DFT results

## GaN (wurtzite), Be content 16.7% and Hf content 16.7% of cation sites, fully relaxed, single Ga32Be8Hf8N48 SQS
r²SCAN+rVV10 results
cell volume normalised by the number of cation sites: 22.50 Å3
c/a lattice parameter ratio: 1.586
average internal structural parameter u: 0.3834

## cubic rocksalt (B1) AlN with magnesium and tin substituting 8.33% and 8.33% of the cations, respectively, fully relaxed, single Al40Mg4Sn4N48 SQS
r²SCAN+rVV10 results
cell volume normalised by the number of cation sites: 17.40 Å3

## Pca2₁ HfO2 with 6.25% Sc on cation sites and 3.12% H on anion sites, fully relaxed, single Hf30Sc2O62H2 SQS
r²SCAN+rVV10 results
cell volume normalised by the number of cation sites: 33.05 Å3
mean polar displacement of the anions from their fluorite sites: 0.281 Å

## Na-doped ZnO in the planar-constrained layered hexagonal phase (8.33% cation substitution, compensating vacancies at 4.17% of O sites), fully relaxed, single Zn44Na4O46 SQS
r²SCAN+rVV10 results
cell volume normalised by the number of cation sites: 22.78 Å3
c/a lattice parameter ratio: 1.281

## Al/Si co-doped o-HfO2 (nonpolar Pbcn, 12.5 cation% Al, 6.25 cation% Si, 3.12% of O sites vacant for charge compensation), fully relaxed, single Hf26Al4Si2O62 SQS
r²SCAN+rVV10 results
cell volume normalised by the number of cation sites: 34.05 Å3

## zirconium-doped zinc blende Zn0.67Mg0.33O, 2.08% of cation sites, with vacancy compensation on 2.08% of cation sites, fully relaxed, single Zn30Mg16ZrO48 SQS
r²SCAN+rVV10 results
cell volume normalised by the number of cation sites: 23.62 Å3

## Pca2₁ ZrO2 with 12.5% V on cation sites and 6.25% N on anion sites, all stresses relaxed to zero, one SQS model Zr28V4O60N4, homogeneous (not domain-wall) switching with polar and spacer layers swapped
r²SCAN+rVV10 results
remark: the polar phase is strongly distorted; a more distorted form of the stress-free polar phase is lower
V/N_cation at the transition state: 33.87 Å3
calculated electronic band gap (at the transition state): 2.12 eV

## Sc-doped polar orthorhombic HfO2 (Pca2₁) with Sc on 12.5% of cation sites and charge-compensating vacancies on 3.12% of O sites, in-plane cell vectors of the polar phase's (001) plane scaled by 0% biaxial strain, own orientation of lowest energy, one special quasi-random Hf28Sc4O62 cell
r²SCAN+rVV10 results
cell volume normalised by the number of cation sites: 33.08 Å3
mean in-plane stress (tensile positive): 0.0 GPa

## antipolar orthorhombic (Pbca) Hf0.5Zr0.5O2 with Ba on 3.12% of the cation sites and compensating vacancies on 1.56% of the O sites, clamped to the polar phase's (001) plane at +2% biaxial strain, in its own lowest orientation, one quasi-random Zr16Hf15BaO63 cell
r²SCAN+rVV10 results
cell volume normalised by the number of cation sites: 34.23 Å3
mean in-plane stress (tensile positive): 5.9 GPa

## Ca-Si co-doped h-BN-like Al0.75Sc0.25N (2.08% Ca, 2.08% Si of cation sites), constrained to be planar, fully relaxed, single Al34Sc12SiCaN48 SQS
r²SCAN+rVV10 results
cell volume normalised by the number of cation sites: 21.39 Å3
c/a lattice parameter ratio: 1.248

## La-doped polar orthorhombic Hf0.75Zr0.25O2 (Pca2₁) with La on 6.25% of cation sites and charge-compensating vacancies on 1.56% of O sites, σ = 0, Hf23Zr7La2O63 SQS (one configuration), homogeneous P reversal through P4_2/nmc
r²SCAN+rVV10 results
remark: the tetragonal structure is distorted
V/N_cation at the transition state: 34.04 Å3
calculated electronic band gap (at the transition state): 4.59 eV

## Ca-Si co-doped h-BN-like GaN (16.7% Ca, 16.7% Si of cation sites), constrained to be planar, on a wurtzite-phase (0001) template at 0% epitaxial strain, single quasirandom Ga32Ca8Si8N48 supercell
r²SCAN+rVV10 results
cell volume normalised by the number of cation sites: 23.26 Å3
c/a lattice parameter ratio: 1.589
mean in-plane stress (tensile positive): -11.9 GPa

## polar orthorhombic (Pca21) Hf0.5Zr0.5O2 with Ce on 12.5% of the cation sites, (111) film at 0% biaxial strain, one quasi-random Hf14Zr14Ce4O64 cell, lowest unconstrained path found for polarization reversal in 32 formula units
r²SCAN+rVV10 results
V/N_cation at the transition state: 34.51 Å3
calculated electronic band gap (at the transition state): 2.46 eV

## Be-doped polar orthorhombic HfO2 (Pca2₁) with Be on 3.12% of cation sites and charge-compensating vacancies on 1.56% of O sites, (111)-oriented film at 0% epitaxial strain, biaxial, one Hf31BeO63 special quasirandom structure, uniform switching through the t-phase
r²SCAN+rVV10 results
remark: the tetragonal structure is distorted
V/N_cation at the transition state: 33.10 Å3
calculated electronic band gap (at the transition state): 4.82 eV

## anion-substituted WZ AlN ([As] = 2.08% of anions), no applied stress, Al48N47As supercell, polarity inversion in 48 f.u. via the lowest-energy unconstrained route found
r²SCAN+rVV10 results
V/N_cation at the transition state: 21.51 Å3
lattice parameter ratio c/a of the transition-state structure: 1.616
calculated electronic band gap (at the transition state): 3.46 eV

## tetragonal (P42/nmc) Hf0.5Zr0.5O2 with La on 6.25% of the cation sites, Gd on 6.25% of the cation sites and compensating vacancies on 3.12% of the O sites, stress-free, one quasi-random Hf14Zr14La2Gd2O62 cell
r²SCAN+rVV10 results
cell volume normalised by the number of cation sites: 34.10 Å3